Calculations on a Cl atom (bonded to Hf; Cl-Hf 2.31 Å; one of 2 alike) of intact adsorbed HfCl4 on bare diamond(100), with symmetric dimers (2×1) (coverage 0.99 per nm²) with HSE06 ΔSCF on r2SCAN+rVV10 geometries (remark: its lab check passed, but had no case like this; a lower magnetic state wasn't used) yield a core-level Cl 2p3/2 binding energy (from the vacuum level of the adsorbate-free surface, calibrated to one measured line) of 204.69 eV.
Calculations on a substitutional gallium impurity neighboring a manganese interstitial defect (Ga_Si–Mnᵢ) in Si (charge +1, spin 5/2, about C3v symmetry, nucleus: Si with 4 Si at 2.35 to 2.36 Å, 4.62 Å from the atom with the most spin, mean of 3 alike) with HSE06 yield a net spin on the atom (in its Voronoi cell) of 0.007 electrons, a net s spin on the atom (in its PAW sphere) of 0.001 electrons and a net p spin on the atom (in its PAW sphere) of 0.002 electrons.
With r2SCAN ΔSCF on r2SCAN+rVV10 geometries, we obtain for a C atom (bonded to H and 2 C; C-C 1.41 Å; one of 4 alike) of intact adsorbed aniline on AlN(0001) with 0.75 F per top-layer Al atom (at a coverage of 1.00/nm²) (remark: its lab check passed, but had no case like this; the slab has an unscreened polarization field; the slab's own field lowers the top's lines by roughly 0.55 eV against the substrate's; a bond of the surface opens) a core-level C 1s binding energy (from the vacuum level of the adsorbate-free surface, calibrated to one measured line) of 291.20 eV.
With HSE06//r2SCAN+rVV10, we obtain for the removal of one surface atom as TiCl4(g) on tetragonal SrTiO₃(001) with TiO₂ termination, initially bare, after uptake of 9.9 HCl/nm² (1.21 nm² surface cell) (remark: not checked against measurements; a rebuilt layer, which a real surface needn't reach; an upper bound) a removal energy (at the easiest site found, with any ligands taken from the surface) of 2.47 eV.
Calculations on cyclo[CCCHCH(O)CH]* on Rh(100) with optB88-vdW//rev-vdW-DF2 (remark: the same calculation in rev-vdW-DF2 missed its lab check) yield a formation energy (against H2O(g), CH4(g) and H2(g)) of 5.86 eV.
Calculations on silicon-site gallium neighboring silicon-site titanium (Ga_Si–Ti_Si) in 4H-SiC (P6₃mc) (4H polytype, charge 0, spin 1/2, on the hexagonal site of Si and the quasi-cubic site of Si, about Cs symmetry, nucleus: Si with 4 C at 1.88 to 1.90 Å, 1.88 Å from the atom with the most spin, mean of 2 alike) with PBEsol on HSE06 geometries (remark: probably depends on the cell's size) yield a net spin on the atom (in its Voronoi cell) of 0.009 electrons.
With LAK with a full core hole on r2SCAN geometries, we obtain for an O atom (of a hydroxyl; neighbours Zn at 2.03 Å (which has 4 O), In at 2.22 Å (5 O), Ga at 2.27 Å (5 O); H at 0.975 Å; 0.98 Å from the defect) at interstitial H (charge +1; as a hydroxyl; nearest metals Zn at 2.2 Å, Zn at 2.4 Å, In at 2.6 Å, Zn at 2.6 Å and Ga at 2.9 Å) in a-InGaZnO (In:Ga:Zn = 1:3:2) (convolved with a 1 eV broadening function, energies calibrated on the observed peak of ZnO) (remark: not checked against measurements; a learned potential made the glass) a peak cross-section of the O K-edge absorption (1st of 2 peaks) of 0.99 Mb and a peak cross-section of the O K-edge absorption (2nd of 2 peaks) of 1.06 Mb.
With r2SCAN+rVV10 with HSE06 band edges, we obtain for selenium-site tellurium (Te_Se) in 2H-MoSe₂ (atoms exchanged with reservoirs of the pure elements) (remark: not checked against measurements) a formation energy with Fermi level in mid gap of 0.78 eV and a most stable charge with Fermi level in mid gap of 0.00 e.
Calculations on an In atom (bonded to 6 O; 3.58 Å from the defect) at an O vacancy holding one H (charge -1; as H on metal; the missing O was bonded to 2 Ga and 2 Zn; nearest metals Ga at 1.6 Å, Zn at 1.7 Å, Zn at 2.0 Å, Ga at 2.5 Å and Zn at 3.4 Å) in amorphous InGaZnO₄ quenched at 3 K/ps with r²SCAN (remark: such values missed their lab check, which had only other elements; a learned potential made the glass; it may ionize in a larger cell; metals trap two of the electrons, and in HSE06 such forms are almost never as stable as charge +1) yield a quadrupole coupling C_Q of ¹¹⁵In of 151 MHz and a field-gradient asymmetry η of 0.77.
Calculations on an O dangling bond (backed by one Si) with added F near the interface of SiO2 on Si(001) (model 3) (5.4 Å into the amorphous SiO2 from interface 1) with HSE06 (remark: one site in one model; one charge is only metastable; a lower structure may be missing; the passivant doesn't stay bonded at the defect; the defect moves or rebonds away from this site; this method missed its lab check) yield a transition level above valence band of Si (0/-1) of -0.50 eV and a transition level above valence band of Si (-1/-2) of 1.46 eV.
With LC-ωPBE-D3(BJ)/SMD//B3LYP-D4, we obtain for the oxidative attack of HO₂⁻ on the Si–Si bond of the Si(OH)₃–SiH₂F cluster model of Si in water (stepwise oxidation mechanism, 3 additional explicit waters, etchant concentration 1 mol/L) (remark: this method missed its lab check; the change with temperature is unreliable) a log10 of the Eyring rate per bond in s⁻¹ (80 °C, 1 mol/L of etchant) of 5.6.
Calculations on the band of the torsion of OH bonded to Zr (one mode per cell) at the reacting site before the step Zr-O-H* + Hf(NMe2)4 → Zr-O-Hf(NMe2)3* + HNMe2 (earlier: ZrCl4 binds at O-H and loses Cl as HCl, then H2O replaces the grafted group's Cl with OH, releasing HCl (three times)) on α-cristobalite SiO2(101) with 4.9 single silanols per nm² (1.6 nm² cell) with PBEsol (remark: not checked against measurements; less sure, as it couples to atoms that were held) yield an infrared intensity (per cell, field normal to the surface) of 9.6 km/mol.
Calculations on the reaction SiH3N(C(CH3)(NCH(CH3)2))(CH(CH3)2)* → SiH2N(C(CH3)(NCH(CH3)2))(CH(CH3)2)* + H* on Si-terminated CoSi2(111) with r2SCAN+rVV10//rev-vdW-DF2 (remark: the same calculation in rev-vdW-DF2 missed its lab check; a lower, chelated state may have been missed) yield an activation barrier from the adsorbed reactant of 0.32 eV.
With optB88-vdW//rev-vdW-DF2, we obtain for the reaction Al(CH3)2Cl* → Al(CH3)Cl* + CH3* on Al/Ni-terminated NiAl(110) precovered with 3.0 Me-amd per nm² (1.64 nm² cell, Me-amd: N,N'-dimethylacetamidinate) (remark: the same calculation in rev-vdW-DF2 missed its lab check on clean surfaces' barriers; any barrier to entering the layer is left out) an energy of the transition state relative to the gas-phase reactant of 0.29 eV.
Calculations on a Si atom (in Cl5Si2; bonded to 3 Cl and Si) of the adsorbed product of the step O-H* + Si2Cl6 → O-Si(SiCl3)Cl2* + HCl (SiCl3 = trichlorosilyl) on TiN(111) with a mixed O/OH termination (O:OH = 2:1) filling all sites of the next N layer (at a coverage of 1.08/nm²) with RPBE ΔSCF on r2SCAN+rVV10 geometries (remark: its lab check passed, but had no case like this; an idealized termination; the product may have lower forms) yield a core-level Si 2p3/2 binding energy (from the Fermi level, calibrated to one measured line) of 102.96 eV.
With RPBE on rescaled rev-vdW-DF2 geometries, we obtain for subsurface O interstitial in Ru(0001) (O adlayer at 15.7 at./nm² (9 at./cell), most weakly held atom buried at its energetically preferred site no more than 2.15 Å down, rest of the layer still on the surface) (remark: the same calculation in rev-vdW-DF2 missed its lab check on pure metals) an energy relative to O on the surface of 2.35 eV.
With r2SCAN on r2SCAN+rVV10 geometries, we obtain for a C atom (in C6H7; bonded to 3 H and C) of reacted Pt(MeCp)Me3 (split into C3H9Pt (on Al) and C6H7 (on Al)) on clean Al(111) surface (at a coverage of 0.91/nm²) (remark: other products may be lower; the hole is probably overscreened in this small cell; a charge-transfer final state, so the main line may lie higher) a Bader charge of C (with the core hole, counting its charge) of -1.12 e and an adsorbate's gain of Bader electrons with the core hole (which overstates the charge transfer) of 0.50.
With RPBE ΔSCF on r2SCAN+rVV10 geometries, we obtain for an F atom (bonded to S; F-S 1.69 Å; one of 2 alike) of intact adsorbed SF4 on clean Cu(111) surface (at a coverage of 1.14/nm²) (remark: not checked against measurements) a core-level F 1s binding-energy shift (relative to F bonded to S in gaseous SF4, F-S 1.66 Å, after adding the adsorbate-free surface's work function) of -3.11 eV.
Calculations on an ordered monolayer of the phosphonic acid C8H19O3P (R-PO(OH)2 → RPO3H* + H*, R = octyl, H* on a surface anion) on bare hexagonal La2O3(0001) (2.99 molecules per nm², 2 per cell) with rev-vdW-DF2 (remark: not checked against measurements; protons moved, so the layer isn't quite the equation's product; includes a rearrangement of the surface) yield a reaction energy per molecule (from the uncoated surface and the gas, negative if favourable) of -4.11 eV and a reaction energy per area (from the uncoated surface and the gas, negative if favourable) of -12.3 eV/nm².
With RPBE-D3//r2SCAN+rVV10, we obtain for iPrOH adsorbed on hydroxylated wurtzite ZnO(0001), with 5.6 bridging OH per nm² (associative (non-dissociative) adsorption at 0.92 nm⁻²) (remark: not checked against measurements; the slab has an unscreened polarization field; at best metastable, as a reacted form is lower in r2SCAN+rVV10; a bond of the surface opens) an adsorption energy (negative if bound) of -1.18 eV.
Calculations on aluminum-site zinc neighboring aluminum-site zirconium (Zn_Al–Zr_Al) in sapphire (Al₂O₃) (charge +1, spin 1/2, about C1 symmetry, nucleus: O with 3 Al at 1.86 to 1.94 Å and 1 Zn at 2.20 Å, 2.7 Å from the atom with the most spin) with HSE06 yield a principal ¹⁷O hyperfine value (smallest in size) of 0.30 MHz, a principal ¹⁷O hyperfine value (middle in size) of 0.49 MHz, a principal ¹⁷O hyperfine value (largest in size) of -13.6 MHz and a core-polarization part of the isotropic ¹⁷O hyperfine coupling of 3.63 MHz.
Calculations on the band of the antisymmetric Zr-F stretch of F bonded to three Zr (mixed with the Zr-F stretch of F bonded to two Zr; one mode per cell) on fluorinated monoclinic ZrO2(-111), with 18.0 F per nm² (cell area 1.3 nm²) with r2SCAN+rVV10 (remark: such values missed their lab check in r2SCAN+rVV10) yield a harmonic wavenumber of 512 cm-1.
Calculations on O_i near the a-La₂O₃/a-SiO₂ interface (layer: amorphous La₂O₃, distance from interface 1: 5.3 Å, bonded atoms: 3 La + 1 O (charge +2), 4 La (charge -2)) with HSE06 (remark: one site in one model; includes a wider rearrangement of the stack; the defect moves or rebonds away from this site; this method missed its lab check) yield an effective correlation energy U (charge -1) of -1.05 eV.
With rev-vdW-DF2, we obtain for the reaction HfI2* → HfI* + I* on Hf/N-terminated HfN(100) (remark: the saddle has no imaginary mode on a rigid slab) a Hf-I distance in the transition state (breaking bond) of 4.31 Å, a net Bader charge on the adsorbate in the transition state of -0.58 e and a zero-point correction to the forward barrier of -0.01 eV.